First-principles data

Compound  Case  Method  Remark  Result
compacted SiO2 glass  one N2 molecule  r2SCAN on r2SCAN+rVV10 geometries  not checked against measurements; the glass is a bond-switching model  solution energy at the lowest site (from the free gas, negative if bound, median over 5 cells) 0.27 eV
low-k organosilicate glass (SiCOH) with a 1:3 CH3:Si ratio (Si30C10O55H30 supercell)  one Ne atom  PBE0-D3(BJ) on r2SCAN+rVV10 geometries  not checked against measurements; the glass is a bond-switching model  solution energy at the lowest site (from the free gas, negative if bound, median over 5 cells) -0.07 eV
porous methylated silica glass (SiCOH) containing two CH3 groups per three Si (modeled by Si27C18O45H54)  one H2 molecule  r2SCAN on r2SCAN+rVV10 geometries  not checked against measurements; the glass is a bond-switching model  solution energy at the lowest site (from the free gas, negative if bound, median over 5 cells) -0.03 eV
a-AlN  one Ne atom  r2SCAN on r2SCAN+rVV10 geometries  not checked against measurements; a learned potential made the glass; in some cells counted from a lower form of the glass  solution energy at the lowest site (from the free gas, negative if bound, median over 5 cells) 1.17 eV
hydrogenated amorphous silicon, with 10% H (modelled as H12Si108)  one CO2 molecule  r2SCAN on r2SCAN+rVV10 geometries  not checked against measurements; a learned potential made the glass; for the intact gas, which may also react with the glass  solution energy at the lowest site (from the free gas, negative if bound, median over 5 cells) 0.20 eV
a-ZrO2  one Kr atom  rev-vdW-DF2 on r2SCAN+rVV10 geometries  not checked against measurements; a learned potential made the glass  solution energy at the lowest site (from the free gas, negative if bound, median over 5 cells) 2.00 eV
amorphous SiN:H containing 20 at.% hydrogen (modeled as Si44N62H26)  one Ar atom  PBE0-D3(BJ) on r2SCAN+rVV10 geometries  not checked against measurements; the glass is a bond-switching model  solution energy at the lowest site (from the free gas, negative if bound, median over 5 cells) 0.22 eV
amorphous SiO2 containing one OH for every six silicon atoms (simulated as Si36O75H6)  one Kr atom  r2SCAN on r2SCAN+rVV10 geometries  not checked against measurements; the glass is a bond-switching model  solution energy at the lowest site (from the free gas, negative if bound, median over 5 cells) -0.05 eV
organosilicate glass (SiCOH) with one methyl group to each Si (modelled as Si22C22O33H66)  one NH3 molecule  r2SCAN+rVV10  not checked against measurements; the glass is a bond-switching model  solution energy at the lowest site (from the free gas, negative if bound, median over 5 cells) -0.43 eV; solution energy at the lowest site with zero-point energy (from the free gas, negative if bound, median over 5 cells) -0.36 eV
hydrogenated amorphous silicon carbonitride (SiCN:H) with 39% H (modelled as Si36N22C28H54)  one NO molecule  r2SCAN on r2SCAN+rVV10 geometries  not checked against measurements; the glass is a bond-switching model; the search can miss sites where the gas takes an electron or reacts  solution energy at the lowest site (from the free gas, negative if bound, median over 5 cells) -0.12 eV
amorphous Ta2O5  one H2 molecule  r2SCAN on r2SCAN+rVV10 geometries  not checked against measurements; a learned potential made the glass  solution energy at the lowest site (from the free gas, negative if bound, median over 5 cells) 0.03 eV
hydrogenated amorphous silicon carbide (SiC:H) with 42% H (modelled as Si40C44H60)  one CH4 molecule  rev-vdW-DF2 on r2SCAN+rVV10 geometries  not checked against measurements; the glass is a bond-switching model  solution energy at the lowest site (from the free gas, negative if bound, median over 5 cells) 0.15 eV
F-doped silicon oxide (SiOF) with 7 at.% F (amorphous Si36F8O68 model)  one H2O molecule  rev-vdW-DF2 on r2SCAN+rVV10 geometries  not checked against measurements; the glass is a bond-switching model  solution energy at the lowest site (from the free gas, negative if bound, median over 5 cells) -0.42 eV
a-Si4O5N2  one HF molecule  rev-vdW-DF2 on r2SCAN+rVV10 geometries  not checked against measurements; a learned potential made the glass; for the intact gas, which may also react with the glass  solution energy at the lowest site (from the free gas, negative if bound, median over 5 cells) -0.50 eV
a-Ga2O3  one H2O molecule  r2SCAN+rVV10  not checked against measurements; a learned potential made the glass; for the intact gas, which may also react with the glass; in some cells a lower site may be missing  solution energy at the lowest site (from the free gas, negative if bound, median over 5 cells) -0.87 eV; solution energy at the lowest site with zero-point energy (from the free gas, negative if bound, median over 5 cells) -0.75 eV
a-SiCN:H with 21 at.% H (modeled as Si46N32C26H28)  one N2 molecule  rev-vdW-DF2 on r2SCAN+rVV10 geometries  not checked against measurements; the glass is a bond-switching model; for the intact gas, which may also react with the glass; in some cells counted from a lower form of the glass  solution energy at the lowest site (from the free gas, negative if bound, median over 5 cells) -0.24 eV